DFT results

## magnesium tungsten oxide (MgWO$_{4}$) [I4$_{1}$/amd], (110) slab, 7.1 Å film
PBEsol results
mean distance to the nearest neighbour: 1.832 Å
distance between the film's outermost nuclei: 6.684 Å
shortest distance between two atoms: 1.793 Å

## corundum-type In2O3 [R-3c], (0001) surface, 7.2 Å film
PBEsol results
mean distance to the nearest neighbour: 2.068 Å
distance between the film's outermost nuclei: 4.911 Å
shortest distance between two atoms: 1.993 Å

## CuPt-ordered Ga$_{2}$AsSb(11-20) slab [R3m], 6.3 Å film
PBE results
mean distance to the nearest neighbour: 2.539 Å
distance between the film's outermost nuclei: 4.937 Å
shortest distance between two atoms: 2.471 Å

## Nb3VN4 [P-6m2], (11-20) surface, 7.3 Å film
PBE results
mean distance to the nearest neighbour: 2.084 Å
distance between the film's outermost nuclei: 5.756 Å
shortest distance between two atoms: 1.915 Å

## zirconium oxide (ZrO$_{2}$) [C2/m], (100) slab, 19.0 Å film
r2SCAN results
mean distance to the nearest neighbour: 2.005 Å
distance between the film's outermost nuclei: 17.26 Å
shortest distance between two atoms: 1.908 Å

## nickel tin antimonide (NiSnSb$_{2}$) [R3m], (11-20) slab, 8.4 Å film
PBEsol results
mean distance to the nearest neighbour: 2.547 Å
distance between the film's outermost nuclei: 6.176 Å
shortest distance between two atoms: 2.464 Å

## lead selenide (PbSe) [Cmcm], freestanding sheet, 3 layers
rev-vdW-DF2 results
mean distance to the nearest neighbour: 2.839 Å
height between the outermost atoms: 14.85 Å
mean spacing of the layers: 6.001 Å

## MoSeS [Pm], freestanding sheet, 1 layer
PBE+D3(BJ) results
mean distance to the nearest neighbour: 2.442 Å
height between the outermost atoms: 3.390 Å
lattice constant a: 3.217 Å
lattice constant b: 5.564 Å

## Cr$_{2}$In intermetallic [I4/mmm], (110) slab, 4.3 Å film
r2SCAN results
mean distance to the nearest neighbour: 2.271 Å
distance between the film's outermost nuclei: 2.802 Å
shortest distance between two atoms: 1.969 Å

## 1T-SnS$_{2}$, freestanding sheet, 3 layers
PBE+D3(BJ) results
mean distance to the nearest neighbour: 2.584 Å
height between the outermost atoms: 14.62 Å
mean spacing of the layers: 5.826 Å

## α-GeSe [Pnma], sheet, 2 layers
rev-vdW-DF2 results
mean distance to the nearest neighbour: 2.553 Å
height between the outermost atoms: 8.119 Å
mean spacing of the layers: 5.544 Å

## Hg2MgSeTe2 [I-4m2], (100) surface, 4.6 Å film
PBE results
mean distance to the nearest neighbour: 2.704 Å
distance between the film's outermost nuclei: 3.247 Å
shortest distance between two atoms: 2.627 Å